A freestanding sheet of TaWS2Se2 (Cm, No. 8) (1-layer) was studied in rVV10, where its cleavage energy equals 0.5 J/m2.
Within DFT-r2SCAN, Ba2CuGa3Ge4 (C222, No. 21) (remark: doubtful: the k-mesh, or the interpolation on it, may be too coarse) is found to have a lattice constant a of 6.554 Å and a lattice constant b of 6.602 Å.
Within DFT-PBEsol, Y3CuAl3Ge2 (P-62m, No. 189) is found to have a volume of 19 Å³/atom.
Within r2SCAN+SOC, the (0001) surface of hexagonal K3Bi (P63/mmc) (16.3 Å film) is found to have a theoretical band gap of 0.2 eV.